DFT results

NaPu(HF2)2F2 (space group P2_1/c, No. 14) | r2SCAN shifted to the HSE06 gap | direct absorption onset at α = 1 μm⁻¹ 5.87 eV | computed blueshift of the absorption onset from the bandgap 2.05 eV | direct absorption onset at α = 10 μm⁻¹ 6.79 eV | absorption coefficient at 589 nm from direct transitions 0.00 per μm | theoretical maximum power conversion efficiency of a 0.5 μm thick solar cell from direct absorption 0.0 %